Computed values

With DFT (r2SCAN), we obtain for LaCu$_{5}$Ga$_{2}$ [Immm, No. 71] a main component V$_{zz}$ of the EFG tensor at La of -11.3 ×10²¹ V/m², a η of the EFG at La of 0.03, an absolute value of the nuclear quadrupole coupling constant of lanthanum of 56.1 MHz, a position of the highest-frequency peak in the lanthanum NQR spectrum of 12.0 MHz, a main component V$_{zz}$ of the EFG tensor at Ga of -5.46 ×10²¹ V/m² and a η of the EFG at Ga of 0.07.
With DFT (r2SCAN), we obtain for Hf$_{7}$Co$_{2}$Sn$_{2}$ [Imm2, No. 44] a D(E$_{F}$) with spin-orbit interaction of 0.80 per eV per atom.
Calculations on Ag5PS4Cl2 [Amm2] with DFT (r2SCAN) yield a mean atoms-in-molecules (AIM) basin volume for Ag of 20.3 Å^3, a mean atoms-in-molecules (AIM) basin volume for P of 10.9 Å^3, a mean atoms-in-molecules (AIM) basin volume for S of 23.7 Å^3 and a mean atoms-in-molecules (AIM) basin volume for Cl of 25.6 Å^3.
With DFT (r2SCAN), we obtain for Sr$_{2}$Ni$_{4}$GeP$_{3}$ [P$\bar{4}$m2, No. 115] an electronic DOS at the Fermi energy of 0.57 per eV per atom.
Calculations on MnSn(BO$_{3}$)$_{2}$ [R$\bar{3}$, No. 148] with r²SCAN+U yield a linear pressure coefficient of E$_{g}$ of -1.7 meV/GPa, a theoretical band gap volume deformation potential of 0.25 eV, a theoretical derivative of the smallest direct gap with respect to ln V of 0.25 eV, a normalized volume derivative of the magnetic moment, (V/M)(dM/dV) of 0.03 and a bulk modulus B of 146 GPa.
With r²SCAN+rVV10, we obtain for ThH₂I₂ [#166] a m$_{h}$ (∥ ab) of 0.78 m_0 and a hole effective mass along c of 5.3 m_0.
Calculations on La3Cu2Ag2 [C2/m] with DFT (r2SCAN) yield a C46 of 1.0 GPa.
Calculations on Hf4CoPd [P4/mcc] with DFT (r2SCAN) yield a Hf 5d projected DOS at the Fermi level (states/eV per Hf atom) of 0.98, a Co 3d projected DOS at the Fermi level (states/eV per Co atom) of 0.77 and a Pd 4d projected DOS at the Fermi level (states/eV per Pd atom) of 0.12.
With DFT (r2SCAN), we obtain for ScPdCu [Cmcm, No. 63] a perceptual lightness L* of 73, a colour parameter a* of 7, a b* coordinate in CIELAB colour space of 2 and a metric chroma C*$_{ab}$ of 8.
Calculations on Ca$_{2}$Pt$_{3}$Sb [R$\bar{3}$m, No. 166] with DFT (r2SCAN) yield a theoretical E$_{gap}$ of 0.0 eV.
With DFT (r2SCAN), we obtain for Ir$_{2}$ZrSn [P6$_{3}$/mmc, No. 194] a ħω_p of 4.35 eV, an rms band velocity at the Fermi level of 4.55 ×10⁵ m/s, a ρ$_{0λ}$ product of 13.3 ×10⁻¹⁶ Ω m², a smallest intraband plasma frequency of 3.43 eV, a maximum Drude plasma frequency of 4.75 eV and an electrical resistivity times electron mean free path (ρ·λ) for transport along the best axis of 11.7 ×10⁻¹⁶ Ω m².
Calculations on NbV$_{5}$W$_{6}$ [Immm, No. 71] with DFT (r2SCAN) yield a ħω_p of 6.78 eV, an rms band velocity at the Fermi level of 5.55 ×10⁵ m/s, a ρ$_{0λ}$ product of 6.91 ×10⁻¹⁶ Ω m², a smallest intraband plasma frequency of 6.34 eV, a maximum Drude plasma frequency of 7.51 eV and an electrical resistivity times electron mean free path (ρ·λ) for transport along the best axis of 5.83 ×10⁻¹⁶ Ω m².